{"compound": "BaAg₂PbF₈", "space_group": "I4̄, No. 82", "method": "HSE", "calculated least direct gap [eV]": 1.99, "calculated band gap with spin-orbit coupling [eV]": 1.95, "calculated least direct gap with spin-orbit coupling [eV]": 1.95}